Computed values

Calculations on GaSb (space group F-43m) (in shear on (111) along [-1-12], other stresses relaxed) with r2SCAN meta-GGA yield a volumetric strain at a shear strain of 1.4% of 0.0 %, a volumetric strain at a shear strain of 3.5% of 0.0 %, a volumetric strain at a shear strain of 7% of 0.0 %, a volumetric strain at a shear strain of 10.5% of 0.0 %, a volumetric strain at a shear strain of 14% of 0.0 % and a volumetric strain at a shear strain of 17.5% of 0.1 %.
With r2SCAN meta-GGA, we obtain for germanium(II) telluride (space group R3m, no. 160) (polar rhombohedral structure, in compression along [2-1-10], other stresses relaxed) a (V − V_0)/V_0 at 0.8% strain in compression of -0.3 %, a (V − V_0)/V_0 at 2% strain in compression of -0.6 %, a (V − V_0)/V_0 at 4% strain in compression of -0.6 %, a (V − V_0)/V_0 at 6% strain in compression of -0.4 %, a (V − V_0)/V_0 at 8% strain in compression of 0.1 % and a (V − V_0)/V_0 at 10% strain in compression of 0.6 %.
Calculations on an ordered alloy with Cd on 1 of 16 W sites in W (space group Im-3m) (neutral W15Cd cell of symmetry Pm-3m, in tension along [100], other stresses relaxed) with r2SCAN meta-GGA yield a volume change at 1% tensile strain of 0.4 %, a volume change at 2.5% tensile strain of 1.0 %, a volume change at 5% tensile strain of 2.0 %, a volume change at 7.5% tensile strain of 2.8 %, a volume change at 10% tensile strain of 3.3 % and a volume change at 12.5% tensile strain of 3.8 %.
With r2SCAN meta-GGA, we obtain for CuBe (space group Pm-3m) (in tension along [111], other stresses relaxed) (remark: past the first instability in r2SCAN) a volume change at 27.5% tensile strain of 14.9 % and a volume change at 30% tensile strain of 15.5 %.
With r2SCAN meta-GGA, we obtain for Cu3Sn (space group Pmmn, no. 59) (Strukturbericht D0_a, b < c < a setting, stretched along [100] under uniaxial stress) a volume change at 1% tensile strain of 0.4 %, a volume change at 2.5% tensile strain of 0.8 %, a volume change at 5% tensile strain of 1.6 %, a volume change at 7.5% tensile strain of 2.2 %, a volume change at 8.8% tensile strain of 2.6 % and a volume change at 10% tensile strain of 2.8 %.
Calculations on boron monoarsenide (space group F-43m, no. 216) (isotropic in-plane tensile strain, (100) orientation, out-of-plane lattice spacing optimized) with r2SCAN meta-GGA yield a relative volume change at 12% biaxial strain of 18.0 %, a relative volume change at 14% biaxial strain of 20.4 %, a relative volume change at 16% biaxial strain of 22.8 %, a relative volume change at 18% biaxial strain of 24.7 %, a relative volume change at 20% biaxial strain of 26.5 % and a relative volume change at 22% biaxial strain of 27.8 %.
Calculations on cobalt metal (space group P6_3/mmc, no. 194) (fully relaxed (11-22)[11-2-3] shear deformation) with DFT (PBEsol) yield a volumetric strain at a shear strain of 12.2% of 0.9 % and a volumetric strain at a shear strain of 14% of 1.2 %.
Calculations on lithium fluoride (space group Fm-3m, no. 225) (fully relaxed (001)[110] shear deformation) with r2SCAN meta-GGA yield a volumetric strain at a shear strain of 1.4% of 0.0 %, a volumetric strain at a shear strain of 3.5% of -0.1 %, a volumetric strain at a shear strain of 7% of 0.0 %, a volumetric strain at a shear strain of 10.5% of 0.1 %, a volumetric strain at a shear strain of 14% of 0.3 % and a volumetric strain at a shear strain of 17.5% of 0.7 %.
With r2SCAN meta-GGA, we obtain for elemental rhodium (space group Fm-3m, no. 225) (compressive loading in the [110] direction, uniaxial stress state) (remark: past the first instability in r2SCAN) a (V − V_0)/V_0 at 12% strain in compression of -5.4 %, a (V − V_0)/V_0 at 14% strain in compression of -5.4 %, a (V − V_0)/V_0 at 16% strain in compression of -4.4 %, a (V − V_0)/V_0 at 17.3% strain in compression of -3.6 %, a (V − V_0)/V_0 at 18% strain in compression of -2.1 % and a (V − V_0)/V_0 at 18.5% strain in compression of -1.0 %.
Calculations on lanthanum sesquioxide (space group P-3m1, no. 164) (A-type structure, pulled in tension along [2-1-10], other stress components fully relaxed) with r2SCAN meta-GGA yield a volume change at 1% tensile strain of 0.2 %, a volume change at 2.5% tensile strain of 0.5 % and a volume change at 5% tensile strain of 1.2 %.
Calculations on dipalladium silicide (space group P-62m, no. 189) (Fe2P prototype, [10-10] tensile loading, all other stresses zero) with r2SCAN meta-GGA yield a volume change at 1% tensile strain of 0.1 % and a volume change at 2.5% tensile strain of 0.4 %.
Calculations on lithium metatantalate (space group R3c, no. 161) (isostructural with LiNbO3, stretched biaxially to equal strains in the (11-20) plane, thickness free to change) with r2SCAN meta-GGA (remark: past the first instability in r2SCAN) yield a relative volume change at 8% biaxial strain of 12.2 %, a relative volume change at 10% biaxial strain of 15.6 %, a relative volume change at 12% biaxial strain of 18.4 %, a relative volume change at 14% biaxial strain of 20.8 %, a relative volume change at 15.2% biaxial strain of 22.6 % and a relative volume change at 16% biaxial strain of 23.6 %.
Calculations on elemental iron (space group Im-3m, no. 229) (fully relaxed (110)[001] shear deformation) with DFT (PBEsol) yield a volumetric strain at a shear strain of 1.4% of 0.0 %, a volumetric strain at a shear strain of 3.5% of 0.1 %, a volumetric strain at a shear strain of 7% of 0.6 %, a volumetric strain at a shear strain of 10.5% of 1.3 %, a volumetric strain at a shear strain of 14% of 2.1 % and a volumetric strain at a shear strain of 17.5% of 2.8 %.
Calculations on cadmium(II) telluride (space group F-43m, no. 216) (one-dimensional strain normal to (111), laterally clamped) with r2SCAN meta-GGA yield a volume change at 1.2% tensile strain of 1.2 %, a volume change at 3% tensile strain of 3.0 %, a volume change at 6% tensile strain of 6.0 %, a volume change at 9% tensile strain of 9.0 %, a volume change at 12% tensile strain of 12.0 % and a volume change at 13.5% tensile strain of 13.5 %.
With r2SCAN meta-GGA, we obtain for vanadium disilicide (space group P6_222, no. 180) (C40 crystal, shear plane (0001), shear direction [01-10], cell otherwise free to relax) a volumetric strain at a shear strain of 21% of 1.0 %, a volumetric strain at a shear strain of 22.8% of 1.2 % and a volumetric strain at a shear strain of 24.5% of 1.3 %.
With r2SCAN meta-GGA, we obtain for nickel disilicide (space group Fm-3m, no. 225) (C1 (fluorite) structure, fully relaxed tensile deformation in the [100] direction) a volume change at 15% tensile strain of 4.3 %, a volume change at 17.5% tensile strain of 5.3 %, a volume change at 20% tensile strain of 6.3 %, a volume change at 22.5% tensile strain of 7.4 %, a volume change at 25% tensile strain of 8.4 % and a volume change at 27.5% tensile strain of 9.4 %.
With r2SCAN meta-GGA, we obtain for indium monoarsenide (space group F-43m, no. 216) (one-dimensional strain normal to (110), laterally clamped) a volume change at 1.2% tensile strain of 1.2 %, a volume change at 3% tensile strain of 3.0 %, a volume change at 6% tensile strain of 6.0 %, a volume change at 9% tensile strain of 9.0 %, a volume change at 12% tensile strain of 12.0 % and a volume change at 15% tensile strain of 15.0 %.
With r2SCAN meta-GGA, we obtain for scandium trialuminide (space group Pm-3m, no. 221) (AuCu₃-type structure, shear strain on (001) in [110], with all other stresses allowed to relax) (remark: past the first instability in r2SCAN) a volumetric strain at a shear strain of 24.5% of 5.8 %, a volumetric strain at a shear strain of 28% of 7.1 %, a volumetric strain at a shear strain of 31.5% of 8.5 % and a volumetric strain at a shear strain of 35% of 9.9 %.
With r2SCAN meta-GGA, we obtain for common salt (space group Fm-3m, no. 225) (fully relaxed (111)[11-2] shear deformation) (remark: past the first instability in r2SCAN) a volumetric strain at a shear strain of 49% of 22.8 %.
With r2SCAN meta-GGA, we obtain for tantalum trialuminide (space group I4/mmm, no. 139) (D022 lattice held at a constant hydrostatic tension of 2 GPa and strained in tension along [001], other stresses relaxed, stress and strain counted from the hydrostatically loaded state) a volume change at 1% tensile strain of 0.7 %, a volume change at 2.5% tensile strain of 1.8 %, a volume change at 5% tensile strain of 3.7 %, a volume change at 7.5% tensile strain of 5.7 %, a volume change at 10% tensile strain of 7.8 % and a volume change at 12.5% tensile strain of 10.0 %.
With r2SCAN meta-GGA, we obtain for Ti2AlC (space group P6_3/mmc, no. 194) (MAX phase, [1-100] shear in the (0001) plane with the other five stress components relaxed) a volumetric strain at a shear strain of 12.2% of 1.1 %, a volumetric strain at a shear strain of 12.7% of 1.1 %, a volumetric strain at a shear strain of 13.1% of 1.1 % and a volumetric strain at a shear strain of 14% of 1.2 %.
With r2SCAN meta-GGA, we obtain for elemental ruthenium (space group Fm-3m, no. 225) (relaxed [100] tensile loading at a fixed hydrostatic pressure of 4 GPa, with the pressurized crystal as the stress and strain reference) (remark: past the first instability in r2SCAN) a volume change at 7.5% tensile strain of 3.0 %, a volume change at 10% tensile strain of 4.3 %, a volume change at 12.5% tensile strain of 5.5 %, a volume change at 15% tensile strain of 6.9 %, a volume change at 17.5% tensile strain of 8.2 % and a volume change at 20% tensile strain of 9.4 %.
Calculations on titanium trialuminide (space group I4/mmm, no. 139) (D0₂₂, [110] uniaxial-stress tension (transverse and shear stresses zero)) with r2SCAN meta-GGA (remark: run without spin, though a magnetic state lies lower at the highest stress) yield a volume change at 15% tensile strain of 10.5 %, a volume change at 17.5% tensile strain of 11.7 % and a volume change at 20% tensile strain of 12.5 %.
With r2SCAN meta-GGA, we obtain for IrSi (space group Pnma) (MnP-type structure, axes b < a < c, in tension along [010], other stresses relaxed) a volume change at 1% tensile strain of 0.3 %, a volume change at 2.5% tensile strain of 0.8 %, a volume change at 5% tensile strain of 1.4 %, a volume change at 7.5% tensile strain of 2.2 %, a volume change at 10% tensile strain of 2.8 % and a volume change at 12.5% tensile strain of 3.5 %.